{"compound": "orthorhombic TiTaMo2", "space_group": "#63", "system": "(010) surface, thickness t = 8.9 Å", "method": "r²SCAN+SOC", "surface energy γ [J m⁻²]": 2.53}
{"compound": "hexagonal Hf3Ti2Pt3", "space_group": "#193", "method": "DFT-r2SCAN", "density of states within about 0.4 eV of the Fermi energy [states/eV per atom]": 0.802}